Within r2SCAN+rVV10//rev-vdW-DF2, the reaction WOF4* → WOF3* + F* on Si-terminated tetragonal WSi2(112) precovered with 3.2 N(CH3)2 per nm² (1.24 nm² cell) (remark: the same calculation in rev-vdW-DF2 missed its lab check on clean surfaces' barriers; DFT didn't follow the whole path) is found to have an E<sub>TS</sub> − E<sub>IS</sub>, with the adsorbed reactant as initial state of 0.65 eV.

Within rev-vdW-DF2, the reaction AlH2(dmap)* → AlH2* + dmap* on Al/Cu-terminated θ-CuAl2(101) (dmap: 1-dimethylamino-2-propoxide) (remark: this method missed its lab check; a bond is so stretched that an adsorbate may be little more than its pieces; the barrier may be far too high, as the path may not begin at the reactant's lowest pose; DFT didn't follow the whole path) is found to have an E<sub>TS</sub> − E<sub>IS</sub>, with the adsorbed reactant as initial state of 0.98 eV.

the SiH<sub>4</sub>* → SiH<sub>3</sub>* + H* step on an Ru(0001) slab with 3.1 Me-amd per nm² already adsorbed (1.59 nm² cell, Me-amd: N,N'-dimethylacetamidinate) was studied in RPBE//rev-vdW-DF2 (remark: an adsorbed state may be short-lived; it may split as it lands), where its E<sub>TS</sub> − E<sub>IS</sub>, with the adsorbed reactant as initial state equals 0.01 eV.

Within r2SCAN+rVV10//rev-vdW-DF2, the bond-breaking step that turns adsorbed CH<sub>3</sub>C(CH<sub>3</sub>)NCCHN into adsorbed CH<sub>3</sub>C(CH<sub>2</sub>)NCCHN plus hydrogen adatom on Co/Si-terminated CoSi<sub>2</sub>(110) (remark: the same calculation in rev-vdW-DF2 missed its lab check) is found to have an E<sub>TS</sub> − E<sub>IS</sub>, with the adsorbed reactant as initial state of 1.03 eV.

Within RPBE//rev-vdW-DF2, the reaction SiH3N(CH3)2* → SiH2N(CH3)2* + H* on Si-terminated C54-TiSi2(111) precovered with 5.9 I per nm² (1.36 nm² cell) (remark: an adsorbed state may be short-lived; the layer has a lower arrangement that the search missed; the saddle has no imaginary mode on a rigid slab; the surface itself rearranges; the reactant is unbound in this method, so this means little) is found to have an E<sub>TS</sub> − E<sub>IS</sub>, with the adsorbed reactant as initial state of 1.87 eV.

Within r2SCAN+rVV10//rev-vdW-DF2, the splitting of surface-bound CHNH into surface-bound CH and NH on the Si-terminated (210) face of HfSi (b shortest, a longest) (remark: the same calculation in rev-vdW-DF2 missed its lab check) is found to have an E<sub>TS</sub> − E<sub>IS</sub>, with the adsorbed reactant as initial state of 1.05 eV.

amidinate ligand loss from Al(N(CH<sub>3</sub>)<sub>2</sub>)2(Me-amd)* to give Al(N(CH<sub>3</sub>)<sub>2</sub>)2* and Me-amd* on Al/Ru-terminated RuAl(110) (Me-amd: N,N'-dimethylacetamidinate) was studied in optB88-vdW//rev-vdW-DF2 (remark: the same calculation in rev-vdW-DF2 missed its lab check), where its E<sub>TS</sub> − E<sub>IS</sub>, with the adsorbed reactant as initial state equals 0.29 eV and its E<sub>TS</sub> − E(gas-phase reactant) equals -2.36 eV.

Within rev-vdW-DF2, the reaction CH3CCH3* → CH3CCH2* + H* on Mo/Si-terminated tetragonal MoSi2(110) (remark: this method missed its lab check) is found to have an E<sub>TS</sub> − E<sub>IS</sub>, with the adsorbed reactant as initial state of 0.65 eV.